With WC, we obtain for tetragonal TiAg (space group P4/nmm) (remark: doubtful) an average Fermi velocity of 3.994 10⁵ m/s.
Calculations on tetragonal WMo3 (space group P4/mmm) with GGA-PBEsol (remark: doubtful) yield an average Fermi velocity of 4.982 10⁵ m/s.
With MS2, we obtain for Ga (space group Cmce) (remark: doubtful) an average Fermi velocity of 7.332 10⁵ m/s.
Calculations on rock-salt NiH with revPBE yield an average Fermi velocity of 3.823 10⁵ m/s.
Calculations on orthorhombic TaNbAsP (space group Imm2) with vdW-DF-cx (remark: doubtful) yield an average Fermi velocity of 3.201 10⁵ m/s.
Calculations on hexagonal HfN (space group P6_3/mmc) with WC (remark: doubtful) yield an average Fermi velocity of 6.533 10⁵ m/s.
Calculations on ZrN (space group P63/mmc) with WC (remark: doubtful) yield an average Fermi velocity of 5.830 10⁵ m/s.
Calculations on YSn3 (space group Pm-3m) with RPBE yield an average Fermi velocity of 7.547 10⁵ m/s.
With GGA-PBEsol, we obtain for L12 TiPd3 an average Fermi velocity of 2.536 10⁵ m/s.
Calculations on CeTiS2 (space group R-3m) with GGA-PBEsol yield an average Fermi velocity of 2.147 10⁵ m/s.
With GGA-PBEsol, we obtain for Heusler FeCo2Ge an average Fermi velocity of 2.754 10⁵ m/s and a largest on-site spin moment of 2.829 μ_B.